First-principles data

Crystal  Symmetry  Case  Method  Remark  Result
amorphous HfO2 on amorphous Al2O3  -  O atom (bonded to 3 Al at 1.77 to 1.83 Å; 2.3 Å from the defect's centre; 3.7 Å into the amorphous Al2O3 from the interface) at an O vacancy (charge 0; 3.1 Å into the amorphous Al2O3 from the interface) in a stack  r2SCAN ΔSCF on HSE06 geometries  atoms' shifts narrowly missed their lab check; one small model of the interface  O 1s chemical shift from the average binding energy in the bulk-like region of the amorphous Al2O3 in the absence of the defect 0.12 eV
rutile SnO2(110) hydroxylated to 4.7 terminal OH and 4.7 bridging OH per nm²  -  O atom (in C2H3O2; bonded to C, and to Sn of the surface) of the adsorbed product of the step OH* + AcOH → OAc* + H2O, coverage 0.78 per nm²  PBEsol ΔSCF on r2SCAN+rVV10 geometries  not checked against measurements; the product may have lower forms  O 1s XPS chemical shift referenced to the O atom bonded to C in the free AcOH molecule -1.15 eV
ZrO2(001) (monoclinic, hydroxylated, bridging OH at 7.5 nm⁻²)  -  O atom (in C2H3O2; bonded to C, and to Zr of the surface) of reacted acetic acid (split into C2H3O2 (on Zr) and H (on O)), coverage 0.93 per nm²  PBEsol ΔSCF on r2SCAN+rVV10 geometries  not checked against measurements; other products may be lower  O 1s XPS chemical shift referenced to the O atom bonded to C in the free AcOH molecule -1.62 eV
amorphous oxide of In and Ga in the atomic ratio 2:1  -  O atom (of a hydroxyl; neighbours In at 2.18 Å (which has 6 O), Ga at 2.24 Å (6 O), In at 2.25 Å (6 O); H at 0.979 Å; 0.98 Å from the defect) at interstitial H (charge +1; as a hydroxyl; nearest metals Ga at 2.6 Å, In at 2.7 Å, In at 2.8 Å, In at 2.8 Å and Ga at 3.1 Å)  HSE06 ΔSCF on r2SCAN geometries  a learned potential made the glass; without the cell's charged background, about 0.2 eV higher per unit of positive charge  O 1s binding energy relative to the average for oxygen in the defect-free film 1.84 eV
MgO  Fm-3m  Na on Mg's site, charge -1, atom: O with 5 Mg at 2.00 to 2.09 Å and 1 Na at 2.22 Å, 2.2 Å from the defect  r2SCAN ΔSCF  such values missed their lab check  O 1s binding energy shift with respect to the pristine bulk -0.81 eV; initial-state term of ΔEB(O 1s) (defective minus perfect crystal) -0.87 eV; final-state contribution to the O 1s core-level shift relative to the perfect crystal 0.06 eV
amorphous Al2O3 on β-Ga2O3(-201)  -  O atom (bonded to 3 Ga at 1.82 to 1.98 Å; 4.4 Å from the defect's centre; 5.9 Å into the β-Ga2O3 from the interface) at an O vacancy with added 2 H (charge +4; 2.5 Å into the β-Ga2O3 from the interface) in a stack  r2SCAN ΔSCF on HSE06 geometries  atoms' shifts narrowly missed their lab check; one small model of the interface; the glass has partly ordered; includes a wider rearrangement of the stack; atoms move off their sites; the passivant doesn't stay bonded at the defect  total O 1s core-level shift referenced to the mean line of defect-free β-Ga2O3 0.60 eV
amorphous mixed oxide of indium, gallium and zinc in the atomic proportions 1:3:2  -  O atom (of a hydroxyl; neighbours Ga at 2.02 Å (which has 3 O), Zn at 2.03 Å (5 O), Ga at 2.12 Å (5 O); H at 0.997 Å; 1.0 Å from the defect) at interstitial H (charge -1; as a hydroxyl; nearest metals Ga at 2.5 Å, Zn at 2.5 Å, Zn at 2.6 Å, Ga at 2.7 Å and In at 2.9 Å)  HSE06 ΔSCF on r2SCAN geometries  a learned potential made the glass; metals trap two of the electrons, and in HSE06 such forms are almost never as stable as charge +1; includes a lasting rearrangement of the glass; without the cell's charged background, about 0.2 eV higher per unit of positive charge  O 1s binding energy relative to the average for oxygen in the defect-free film 0.33 eV
amorphous mixed oxide of indium, gallium and zinc in the atomic proportions 1:3:6  -  O atom (neighbours Ga at 1.87 Å (which has 4 O), Zn at 1.99 Å (4 O), Zn at 2.02 Å (4 O), Zn at 2.26 Å (3 O); 3.45 Å from the defect) at an O vacancy (charge 0; the missing O was bonded to 4 Zn; nearest metals Zn at 1.6 Å, Zn at 1.8 Å, Zn at 1.8 Å, Zn at 2.9 Å and Zn at 3.1 Å)  HSE06 ΔSCF on r2SCAN geometries  not checked against measurements; a learned potential made the glass  O 1s binding energy relative to the average for oxygen in the defect-free film -0.01 eV